Calculated properties

In2 Pt3 Sc2 (C2/m, no. 12) was studied in DFT-r2SCAN, where its real part ε1 of the complex permittivity for 633 nm light equals 4.5 and its dielectric loss factor ε″ at 633 nm wavelength equals 20.
Ir1 Nb3 S8 (C2/m, no. 12) was studied in r2SCAN+rVV10, where its real part ε1 of the complex permittivity for 633 nm light equals 5.3 and its dielectric loss factor ε″ at 633 nm wavelength equals 7.7.
Ba1 Cu4 P2 Sb1 (P4/mmm, no. 123) was studied in DFT-r2SCAN, where its real part ε1 of the complex permittivity for 633 nm light equals -0.30 and its dielectric loss factor ε″ at 633 nm wavelength equals 8.7.
Within DFT-r2SCAN, Cu1 Nb1 Pd1 Rh1 (I-4m2, no. 119) is found to have a real part ε1 of the complex permittivity for 633 nm light of 7.3 and a dielectric loss factor ε″ at 633 nm wavelength of 33.